According to rev-vdW-DF2//r²SCAN+rVV10, the reaction O-H* + InCp → O-In* + CpH (InCp = (cyclopentadienyl)indium) at a full inhibitor layer of (dimethylamino)trimethylsilane (bound by SiMe3(NMe2) + H* → SiC3H9* + C2H7N; 2.5 per nm²), less one molecule per cell, on a-HfO2 with a surface OH coverage of 6.7 per nm² (1.19 nm² supercell) (remark: not checked against measurements; one patch of a glass that a learned potential made) has an ETS − E(separated reactants) of 0.13 eV, a barrier height measured from the adsorbed state of 0.75 eV, an ETS(inhibited) − ETS(uninhibited), each at its best site of 0.14 eV, a reaction energy with the products still adsorbed, referenced to the separated reactants of -0.47 eV and an E(separated products) − E(separated reactants) of -0.08 eV.

According to transition-state theory on r²SCAN+rVV10, MoCl5 adsorbed on a full inhibitor layer of benzoic acid (bound by PhCOOH → C7H5O2* + ½ H2; 5.6 per nm²), less one molecule per cell, on bare (100) face of TiN (in-plane cell area 1.78 nm², pressure of the gas 10 Pa) (remark: not checked against measurements; each molecule is taken to wait as the bound ion; the adsorbed precursor is ionized, so this holds only at about one per cell; with estimated vibrations) has a log10(θ) at adsorption-desorption equilibrium for the intact molecule, 400 °C, reactions ignored of 0.0.

At the ωB97M-V//r²SCAN+rVV10 level, the reaction Ir(MeCp)(chd) → Ir(MeCp)* + chd (Ir(MeCp)(chd) = (1,3-cyclohexadiene)(methylcyclopentadienyl)iridium) on a-SiO2 with a surface OH coverage of 4.1 per nm² (1.45 nm² supercell) (remark: r2SCAN+rVV10 missed its lab check on barriers; one patch of a glass that a learned potential made; the products lie above the transition state; the slab has a lower form) shows a barrier height measured from the adsorbed state of 2.28 eV and an ETS − E(separated reactants) of 1.11 eV.

According to transition-state theory on rev-vdW-DF2//r²SCAN+rVV10, the reaction HfCl4 → HfCl3* + Cl* at a full inhibitor layer of octylphosphonic acid (bound by OctPO3H2 → PC8H18O3* + ½ H2; 5.4 per nm²), less one molecule per cell, on bare W(110) (1.48 nm² cell, gas at 10 Pa) (remark: not checked against measurements; a structure isn't fully relaxed; an upper limit; from a constrained structure, not a true saddle; the final products' energy is unknown; the reference layer relaxed to a lower form; the top may be a constrained point on the way into the layer; the true top may be higher; with estimated vibrations) has a log10 of the net rate per site in s⁻¹ at 150 °C, ignoring competing reactions of -23.2, a log10 of the net rate per site in s⁻¹ at 250 °C, ignoring competing reactions of -19.0 and a log10 of the net rate per site in s⁻¹ at 350 °C, ignoring competing reactions of -16.0.

According to r²SCAN+rVV10, the reaction Mn(EtCp)2 → C14H17Mn* + H* (by C-H scission; Mn(EtCp)2 = bis(ethylcyclopentadienyl)manganese) on clean Ru(0001) surface (1.01 nm² supercell) (remark: crowded by its periodic images) has a C–H separation at the saddle point for the bond that breaks of 1.54 Å, a lower bound for the imaginary normal-mode frequency of the first-order saddle point of 853 cm^-1 and a zero-point energy difference between the transition state and the separated reactants of -0.24 eV.

At the r²SCAN+rVV10 level, HfCl4 adsorbed on a full inhibitor layer of butanethiol (bound by BuSH + OH* → C4H9S* + H2O; 5.8 per nm²) on La2O3(0001) (hexagonal, hydroxylated, 10.0 OH/nm²) (1.20 nm² supercell) (remark: not checked against measurements; the slab has a lower form; the surface has many forms, and lower ones may exist) shows a non-dissociative adsorption energy (negative if bound) of -0.35 eV.

According to transition-state theory on r²SCAN+rVV10, the reaction O-H* + Ru(tmm)(CO)3 → O-Ru(CO)3(tmm·H)* (Ru(tmm)(CO)3 = tricarbonyl(trimethylenemethane)ruthenium) at a full inhibitor layer of (dimethylamino)trimethylsilane (bound by SiMe3(NMe2) + H* → SiC3H9* + C2H7N; 2.3 per nm²) on hydroxylated rutile-type SnO2(110) with 4.7 μ1-OH and 4.7 μ2-OH per nm² (in-plane cell area 1.29 nm², pressure of the gas 10 Pa) (remark: not checked against measurements; from a constrained structure, not a true saddle; other bonds change too; sensitive to the slab's thickness; the final products' energy is unknown; with estimated vibrations) has a log10 of the net rate per site in s⁻¹ at 150 °C, ignoring competing reactions of -36.2, a log10 of the net rate per site in s⁻¹ at 250 °C, ignoring competing reactions of -29.4 and a log10 of the net rate per site in s⁻¹ at 350 °C, ignoring competing reactions of -24.8.

According to optB88-vdW//r²SCAN+rVV10, the reaction O-H* + SiMe2(NMe2)2 → O-SiMe2(NMe2)* + HNMe2 (SiMe2(NMe2)2 = bis(dimethylamino)dimethylsilane) on a-Al2O3 with a surface OH coverage of 7.2 per nm² (1.11 nm² supercell) (remark: not checked against measurements; one patch of a glass that a learned potential made; the slab has a lower form) has a reaction energy with the products still adsorbed, referenced to the separated reactants of -1.62 eV and a desorption energy of the gaseous by-product of 0.53 eV.

At the transition-state theory on rev-vdW-DF2//r²SCAN+rVV10 level, the reaction Ru(cymene)(chd·H)* + H2 → Ru(chd·H)(H2)* + cymene (with the co-reactant's H-H bond parted) on amorphous TiO2 with 4.1 OH per nm², carrying the product of O-H* + Ru(cymene)(chd) → O-Ru(cymene)(chd·H)* (1.46 nm² cell, gas at 10 Pa) (remark: not checked against measurements; a lower path may exist; an approximate top, which may be no true saddle; one patch of a glass that a learned potential made; with estimated vibrations) shows a log10 of the net rate per site in s⁻¹ at 150 °C, ignoring competing reactions of -16.9, a log10 of the net rate per site in s⁻¹ at 250 °C, ignoring competing reactions of -13.0, a log10 of the net rate per site in s⁻¹ at 350 °C, ignoring competing reactions of -10.4 and a log10 of the net rate per site in s⁻¹ at 450 °C, ignoring competing reactions of -8.5.

According to transition-state theory on optB88-vdW//r²SCAN+rVV10, the reaction Hf(NMe2)4 → C8H23HfN4* + H* (by C-H scission; Hf(NMe2)4 = tetrakis(dimethylamido)hafnium) at a full inhibitor layer of acetic acid (bound by AcOH → C2H3O2* + H*; 3.2 per nm²), less one molecule per cell, on bare C54-TiSi2(001) slab (in-plane cell area 1.57 nm², pressure of the gas 10 Pa) (remark: not checked against measurements; assumes that the H is carried off; the slab has a lower form; with estimated vibrations) has a log10 of the net rate per site in s⁻¹ at 150 °C, ignoring competing reactions of -5.4, a log10 of the net rate per site in s⁻¹ at 250 °C, ignoring competing reactions of -1.9 and a log10 of the net rate per site in s⁻¹ at 350 °C, ignoring competing reactions of -1.7.

According to transition-state theory on optB88-vdW//r²SCAN+rVV10, the reaction Ru(EtCp)2 → C14H17Ru* + H* (by C-H scission, with the H going to the surface's N; Ru(EtCp)2 = bis(ethylcyclopentadienyl)ruthenium) on uncovered cubic TaN(100) in a distorted form (in-plane cell area 1.54 nm², pressure of the gas 10 Pa) (remark: r2SCAN+rVV10 missed its lab check on sticking probabilities; a structure isn't fully relaxed; its electronic state is in doubt; the ideal slab's distortion is peculiar to this cell; with estimated vibrations) has a log10 of the forward rate constant from the adsorbed state (s⁻¹) at 250 °C of -0.2.

At the transition-state theory on r²SCAN+rVV10 level, the reaction O-[C3H9Si]* + MoCl5 → O-MoCl4* + [C3H9Si]Cl at a full inhibitor layer of (dimethylamino)trimethylsilane (bound by SiMe3(NMe2) + H* → SiC3H9* + C2H7N; 3.3 per nm²) on Si0.5Ge0.5(100) whose mixed Si-Ge dimers bear OH on Si and H on Ge, on alternating sides of the row (in-plane cell area 1.22 nm², pressure of the gas 10 Pa) (remark: not checked against measurements; a higher saddle may lie on the way; an electron may have moved between the precursor and the surface; from a constrained structure, not a true saddle; one random arrangement of the alloy; with estimated vibrations) shows a log10 of the net rate per site in s⁻¹ at 250 °C, ignoring competing reactions of -30.6, a log10 of the net rate per site in s⁻¹ at 400 °C, ignoring competing reactions of -23.8 and a log10 of the net rate per site in s⁻¹ at 550 °C, ignoring competing reactions of -19.4.

At the optB88-vdW//r²SCAN+rVV10 level, the reaction Ru(tmm)(CO)3 → C7H5O3Ru* + H* (by C-H scission, and then H2O leaves to the gas; Ru(tmm)(CO)3 = tricarbonyl(trimethylenemethane)ruthenium) at a full inhibitor layer of (dimethylamino)trimethylsilane (bound by SiMe3(NMe2) + H* → SiC3H9* + C2H7N; 2.8 per nm²) on wurtzite-type CoO(0001) surface with a bridging OH coverage of 5.7 nm⁻² (model of the native oxide of Co) (1.40 nm² supercell) (remark: not checked against measurements; an unconfirmed saddle; this method nearly closes the oxide's gap) shows an ETS − E(separated reactants) of 2.53 eV, a barrier height measured from the adsorbed state of 3.03 eV and an ETS(inhibited) − ETS(uninhibited), each at its best site of 2.33 eV.

At the rev-vdW-DF2//r²SCAN+rVV10 level, the reaction MoH2(C5H5)* + H2 → MoH3* + CpH on amorphous Si3N4 with 4.3 NH2 and 4.3 NH per nm², carrying the product of N-H* + MoCp2H2 → N-MoH2(C5H5)* + CpH (1.16 nm² supercell) (remark: not checked against measurements; its edge-sharing tetrahedra may be unusually reactive; one patch of a glass that a learned potential made; the slab has a lower form) shows a reaction energy with the products still adsorbed, referenced to the separated reactants of 0.36 eV, an E(separated products) − E(separated reactants) of 2.62 eV, a ΔE, separated reactants → separated products, annealed surface of 2.42 eV and a desorption energy of the gaseous by-product of 2.26 eV.

According to r²SCAN+rVV10, the reaction Ru(C6H6)(chd·H)* + H2 → RuH(C6H6)* + chd·H2 on Si(100)-(2×1), with one H on each dimer atom, carrying the product of Si-H* + Ru(C6H6)(chd) → Si-Ru(C6H6)(chd·H)* (1.18 nm² supercell) (remark: not checked against measurements) has an E(separated products) − E(separated reactants) of -0.62 eV.

According to transition-state theory on ωB97M-V//r²SCAN+rVV10, the reaction MoOF3* + H2 → MoHOF2* + HF on AlN(0001) with 0.75 ML NH2 and 0.25 ML NH3 on the surface Al atoms, after the reaction N-H* + MoOF4 → N-MoOF3* + HF (in-plane cell area 1.00 nm², pressure of the gas 10 Pa) (remark: not checked against measurements; the polar slab has an unscreened field; the precursor's own reaction is doubtful; the reference surface relaxed to a lower form) has a log10 of the net rate per site in s⁻¹ at 150 °C, ignoring competing reactions of -14.9, a log10 of the net rate per site in s⁻¹ at 250 °C, ignoring competing reactions of -11.6, a log10 of the net rate per site in s⁻¹ at 350 °C, ignoring competing reactions of -9.3 and a log10 of the net rate per site in s⁻¹ at 450 °C, ignoring competing reactions of -7.7.

At the transition-state theory on r²SCAN+rVV10 level, bis(ethylcyclopentadienyl)ruthenium adsorbed on a full inhibitor layer of aniline (bound by aniline + OH* → C6H6N* + H2O; 2.7 per nm²), less one molecule per cell, on OH-terminated a-MoO3 (4.1 OH/nm²) as a model for molybdenum native oxide (1.46 nm² supercell) (remark: not checked against measurements; one patch of a glass that a learned potential made; with estimated vibrations) shows an Arrhenius E_des for intact molecular desorption at 250 °C of 0.86 eV, a log10 of the frequency factor for molecular desorption in s⁻¹ at 250 °C of 18.2, a log10 k_des (k_des in s⁻¹) for desorption of the intact molecule at 150 °C of 8.0, a log10 k_des (k_des in s⁻¹) for desorption of the intact molecule at 250 °C of 10.0 and a log10 k_des (k_des in s⁻¹) for desorption of the intact molecule at 350 °C of 11.3.

At the transition-state theory on rev-vdW-DF2//r²SCAN+rVV10 level, the reaction C6H15O3Si* → C6H14O3Si + H* at a full inhibitor layer of trimethoxy(propyl)silane (bound by Si(nPr)(OMe)3 → SiC6H15O3* + ½ H2; 1.8 per nm²) on bare Pt(111) (1.67 nm² cell) (remark: r2SCAN+rVV10 missed its lab check on layers' densities and losses) shows an Arrhenius Ea of the forward reaction at 250 °C of 0.67 eV, a log10[k₊ (s⁻¹)] for the forward reaction at 250 °C of 7.5, a log10 of the back-reaction rate constant in s⁻¹ at 250 °C of 9.7, an Arrhenius activation energy for desorption of the gaseous product at 250 °C of 1.24 eV and a log10 of the first-order rate constant for desorption of the gaseous product in s⁻¹ at 250 °C of 8.6.

According to RPBE//r²SCAN+rVV10, the reaction C9H13O3Si* + H2 → SiPh(OMe)3 + H* at a full inhibitor layer of trimethoxy(phenyl)silane (bound by SiPh(OMe)3 → SiC9H13O3* + ½ H2; 1.3 per nm²) on clean Mo(110) surface (1.54 nm² supercell) (remark: r2SCAN+rVV10 missed its lab check on layers' densities and losses) has a reaction energy with the products still adsorbed, referenced to the separated reactants of -0.78 eV, an E(separated products) − E(separated reactants) of -0.37 eV and a desorption energy of the gaseous by-product of 0.42 eV.

According to transition-state theory on r²SCAN+rVV10, the reaction Ru(acac)2(CO)2 → Ru(acac)2(CO)* + CO (Ru(acac)2(CO)2 = bis(acetylacetonato)dicarbonylruthenium) on hydroxylated monoclinic ZrO2(-111), with 4.5 bridging OH per nm² (1.33 nm² cell, gas at 10 Pa) (remark: this method missed its lab check on sticking probabilities; crowded by its periodic images; includes a rearrangement of the surface; the adsorbed molecule has a nearly broken bond; with estimated vibrations) has a log10(ν / s⁻¹) of the reaction out of the adsorbed state at 250 °C of 14.0 and a log10 of the forward rate constant from the adsorbed state (s⁻¹) at 250 °C of -13.0.

According to optB88-vdW//r²SCAN+rVV10, H2 adsorbed on Cu2O(100) with 5.6 bridging OH per nm² (a model of copper's native oxide), carrying the product of O-H* + Ru(acac)2(CO)2 → O-Ru(acac)(CO)2* + Hacac (1.43 nm² supercell) (remark: not checked against measurements; the precursor's own reaction is doubtful; the reference surface relaxed to a lower form) has a non-dissociative adsorption energy (negative if bound) of -0.52 eV.

According to transition-state theory on rev-vdW-DF2//r²SCAN+rVV10 (no better than guessing on published processes), the initial uptake of MoF6 with no inhibitor on Ru(0001), with a full layer of H in fcc hollows versus amorphous Si3N4 with 4.3 NH2 and 4.3 NH per nm² (precursor supplied at 10 Pa) (remark: this method missed its lab check on sticking probabilities; first steps on ideal surfaces, not a film's selectivity; one patch of a glass that a learned potential made; the limits are for a further step that takes 1 s or no time; the slab has a lower form; this approach missed its lab check on selectivity; uptake on H-covered Ru may be too low) has a lower bound of the common logarithm of the ratio of the uptake rate on H-covered Ru to that on Si3N4 at 250 °C of -24.8, a lower bound of the common logarithm of the ratio of the uptake rate on H-covered Ru to that on Si3N4 at 400 °C of -21.3, a lower bound of the common logarithm of the ratio of the uptake rate on H-covered Ru to that on Si3N4 at 550 °C of -19.0, an upper limit of log10 of the uptake rate on H-covered Ru over that on Si3N4 at 250 °C of -12.4, an upper limit of log10 of the uptake rate on H-covered Ru over that on Si3N4 at 400 °C of -8.8 and an upper limit of log10 of the uptake rate on H-covered Ru over that on Si3N4 at 550 °C of -6.5.

According to HSE06-D3(BJ)//r²SCAN+rVV10, the reaction Si2H6 → SiH3* + SiH3* on Ge(100)-p(2×2) (bare surface, buckled dimers) (1.28 nm² supercell) (remark: r2SCAN+rVV10 missed its lab check on barriers; a higher saddle may lie on the way; a lower path may exist; an unconfirmed saddle) has a barrier height measured from the adsorbed state of 0.89 eV and an ETS − E(separated reactants) of 0.16 eV.